| Formula | System | Functional | Remark | Result |
|---|---|---|---|---|
| SiO2 (amorphous, dried, strained exposed Si, 1.4 free OH/nm²) | reaction O-H* + Hf(NEtMe)4 → O-Hf(NEtMe)3* + HNEtMe (Hf(NEtMe)4 = tetrakis(ethylmethylamido)hafnium), supercell area 1.45 nm², p_gas = 10 Pa | transition-state theory on r2SCAN+rVV10 | this method missed its lab check on sticking probabilities; no saddle was found; one patch of a glass that a learned potential made; the path is probably at a poor site; the slab has a lower form | base-10 logarithm of the per-site net rate in s⁻¹ at 150 °C, assuming no competing reactions -1.2; base-10 logarithm of the per-site net rate in s⁻¹ at 250 °C, assuming no competing reactions 2.2; base-10 logarithm of the per-site net rate in s⁻¹ at 350 °C, assuming no competing reactions 3.9; base-10 logarithm of the per-site net rate in s⁻¹ at 450 °C, assuming no competing reactions 4.0 |
| amorphous HfO2 with a surface F density of 6.7 nm⁻² | reaction MoCl5 → MoCl4* + Cl*, 1.19 nm² supercell | r2SCAN+rVV10 | one patch of a glass that a learned potential made; the slab has a lower form | dTS(Mo–O) of the bond formed in the reaction 1.75 Å; dTS(Cl–Hf) of the bond formed in the reaction 2.46 Å; dTS(Mo–Cl) of the bond cleaved in the reaction 3.05 Å; lower bound for the imaginary normal-mode frequency of the first-order saddle point 60 cm-1; zero-point correction to the TS energy referenced to the separated reactants 0.03 eV |
| Pt (111), bare | H2 adsorbed on a full inhibitor layer of 3-hexyne (bound by hexyne → C6H9* + ½ H2; 3.0 per nm²), 1.67 nm² supercell | RPBE//r2SCAN+rVV10 | r2SCAN+rVV10 missed its lab check on layers' densities and losses | non-dissociative adsorption energy (negative if bound) 0.03 eV |
| bare TiN(100) | reaction C7H5O2* → C7H5O* + O* at a full inhibitor layer of benzoic acid (bound by PhCOOH → C7H5O2* + ½ H2; 5.6 per nm²), 1.78 nm² cell | rev-vdW-DF2//r2SCAN+rVV10 | r2SCAN+rVV10 missed its lab check on layers' densities and losses | barrier height 2.77 eV |
| Cu (111), bare | Co(CO)3(NO) adsorbed on a full inhibitor layer of aniline (bound by aniline → C6H6N* + ½ H2; 5.4 per nm²), less one molecule per cell,, 1.48 nm² supercell | optB88-vdW//r2SCAN+rVV10 | not checked against measurements | non-dissociative adsorption energy (negative if bound) -0.39 eV |
| Co (0001), bare | tetrakis(dimethylamido)hafnium adsorbed on a full inhibitor layer of butylphosphonic acid (bound by BuPO3H2 → PC4H10O3* + ½ H2; 5.4 per nm²), less one molecule per cell,, 1.47 nm² supercell | optB88-vdW//r2SCAN+rVV10 | not checked against measurements | non-dissociative adsorption energy (negative if bound) -0.96 eV |
| β-Si3N4(0001) with 6.0 OH and 6.0 NH per nm², carrying the product of O-H* + Ru(cymene)(chd) → O-Ru(cymene)(chd·H)* | reaction Ru(cymene)(chd·H)* + H2 → RuH(cymene)(chd·H)* + H* (with that H on an atom that held the fragment), 1.50 nm² supercell | optB88-vdW//r2SCAN+rVV10 | not checked against measurements; a product has no bond to the surface, and might desorb; other bonds change too; the slab has a lower form | reaction energy before product desorption, relative to the separated reactants, with the surface annealed -0.32 eV |
| W (110), bare | ZrCl4 adsorbed on a full inhibitor layer of butanethiol (bound by BuSH → C4H9S* + ½ H2; 6.1 per nm²), 1.48 nm² supercell | r2SCAN+rVV10 | not checked against measurements | non-dissociative adsorption energy (negative if bound) -0.39 eV |
| amorphous WO3 with 4.1 OH per nm² (a model of tungsten's native oxide) | MoO2Cl2 adsorbed on a full inhibitor layer of trimethoxy(propyl)silane (bound by Si(nPr)(OMe)3 + H* → SiC5H13O2* + CH4O; 2.0 per nm²), 1.46 nm² cell, gas at 10 Pa | transition-state theory on HSE06-D3(BJ)//r2SCAN+rVV10 | not checked against measurements; one patch of a glass that a learned potential made; with estimated vibrations | log₁₀ of the equilibrium fractional surface coverage of the undissociated molecule at 400 °C, reactions excluded -8.5 |
| Ru (0001), bare | RuO4 adsorbed on a full inhibitor layer of butyltrihydroxysilane (bound by Si(nBu)(OH)3 → SiC4H11O3* + ½ H2; 5.1 per nm²), less one molecule per cell,, supercell area 1.57 nm², p_gas = 10 Pa | transition-state theory on rev-vdW-DF2//r2SCAN+rVV10 | not checked against measurements; the adsorbed precursor is ionized, so this holds only at about one per cell; the reference layer relaxed to a lower form; with estimated vibrations | log₁₀ of the equilibrium fractional surface coverage of the undissociated molecule at 250 °C, reactions excluded -2.5 |
| bare cubic TaN(100), distorted | MoO2Cl2 adsorbed on a full inhibitor layer of acetic acid (bound by AcOH → C2H3O2* + ½ H2; 5.2 per nm²), 1.54 nm² cell, gas at 10 Pa | transition-state theory on optB88-vdW//r2SCAN+rVV10 | not checked against measurements; the adsorbed precursor is ionized, so this holds only at about one per cell; the ideal slab's distortion is peculiar to this cell; with estimated vibrations | log₁₀ of the equilibrium fractional surface coverage of the undissociated molecule at 400 °C, reactions excluded -5.6 |
| OH-covered wurtzite CoO(0001) (5.7 bridging OH/nm²) as a model for the native oxide on Co | bis(ethylcyclopentadienyl)ruthenium adsorbed on a full inhibitor layer of butylphosphonic acid (bound by BuPO3H2 → PC4H10O3* + H*; 2.8 per nm²), less one molecule per cell,, 1.40 nm² supercell | transition-state theory on r2SCAN+rVV10 | not checked against measurements; with estimated vibrations | lg(A/s⁻¹) for desorption of the undissociated molecule, T = 250 °C 18.2 |
| Si(100)-(2×1), with one Cl on each dimer atom | reaction Hf(NEtMe)4 → Hf(NEtMe)3* + NEtMe* (opening one of the surface's Si-Si bonds; Hf(NEtMe)4 = tetrakis(ethylmethylamido)hafnium), 1.18 nm² cell, gas at 10 Pa | transition-state theory on optB88-vdW//r2SCAN+rVV10 | r2SCAN+rVV10 missed its lab check on sticking probabilities; a higher saddle may lie on the way; a lower path may exist; an electron probably moves on adsorption; crowded by its periodic images; with estimated vibrations | log10 of the first-order rate constant for reaction of the adsorbed species, in s⁻¹, at 250 °C -21.9 |
| a-Al2O3 (7.2 OH/nm²) | reaction O-[C8H11O2Si]* + MoCl5 → O-MoCl4* + [C8H11O2Si]Cl at a full inhibitor layer of trimethoxy(phenyl)silane (bound by SiPh(OMe)3 + H* → SiC8H11O2* + CH4O; 1.8 per nm²), less one molecule per cell,, 1.11 nm² supercell | optB88-vdW//r2SCAN+rVV10 | not checked against measurements; an unconfirmed saddle; one patch of a glass that a learned potential made; the slab has a lower form | energy of the transition state with respect to the separated reactants -0.49 eV; activation energy from the adsorbed state 1.23 eV |
| Mo (110), bare | inhibitor layer of benzenethiol (bound by PhSH → C6H5S* + ½ H2), 1.54 nm² supercell | r2SCAN+rVV10 | this method missed its lab check on layers' densities and losses | saturation packing density, limited by available sites or by a loss of over 2.0 eV in energy gain relative to the first molecule 2.0 molecules per nm² |
| Si0.5Ge0.5(100)-(2×1), with one H on each dimer atom | B2H6 adsorbed, 1.22 nm² cell | optB88-vdW//r2SCAN+rVV10 | not checked against measurements; one random arrangement of the alloy | non-dissociative adsorption energy (negative if bound) -0.28 eV |
| amorphous RuO2 film on Ru(0001) bearing 3.8 OH/nm² (model of the native oxide on Ru) | reaction Ru(EtCp)2 → C14H17Ru* + H* (by C-H scission; Ru(EtCp)2 = bis(ethylcyclopentadienyl)ruthenium) at a full inhibitor layer of butanethiol (bound by BuSH + OH* → C4H9S* + H2O; 3.8 per nm²), less one molecule per cell,, 1.57 nm² supercell | rev-vdW-DF2//r2SCAN+rVV10 | not checked against measurements; an unconfirmed saddle; its electronic state is in doubt; one patch of a glass that a learned potential made; the reference layer relaxed to a lower form | energy of the transition state with respect to the separated reactants 1.39 eV; activation energy from the adsorbed state 2.22 eV; ΔETS, inhibited minus uninhibited surface, each at its best site 1.59 eV |
| GaN(0001), with OH on three in four of the top Ga atoms and H2O on the rest | reaction O-H* + Hf(NMe2)4 → O-Hf(NMe2)3* + HNMe2 (with further changes of bonds; Hf(NMe2)4 = tetrakis(dimethylamido)hafnium), 1.05 nm² cell | rev-vdW-DF2//r2SCAN+rVV10 | r2SCAN+rVV10 missed its lab check on barriers; a lower path may exist; the polar slab has an unscreened field; the slab has a lower form | energy of the transition state with respect to the separated reactants -0.49 eV |
| OH-terminated a-MoO3 (4.1 OH/nm²) as a model for molybdenum native oxide | tetrakis(dimethylamido)hafnium adsorbed on a full inhibitor layer of butylphosphonic acid (bound by BuPO3H2 + OH* → PC4H10O3* + H2O; 3.4 per nm²), less one molecule per cell,, 1.46 nm² supercell | r2SCAN+rVV10 | not checked against measurements; may be too low, as electrons probably enter the slab's coarsely sampled conduction band; one patch of a glass that a learned potential made; the reference layer relaxed to a lower form | non-dissociative adsorption energy (negative if bound) -1.95 eV |